A neutral O monovacancy in orthorhombic BiInO3 (bismuth indate) (Pna21) (under O-rich growth conditions, 4a site at x = 0.05, y = 0.61, z = 0.46) was studied in r²SCAN, where its E_f (unrelaxed) equals 4.34 eV and its change in total magnetic moment equals 0.0 μ_B.